Task: estimate the r²SCAN result for AlCu [P4/mmm].
Answer: absorption of a small sphere in water (400 to 700 nm) 8.3 μm²/μm³ and absorption of a small sphere in water (700 to 1350 nm) 2.5 μm²/μm³